CsBe4(BO3)3 (Pnma): calculated and measured properties

Density. Calculations give 3.17 g/cm³ with r²SCAN. In the lab it is 3.176 g/cm³ (calculated from X-ray cell, X-ray diffraction).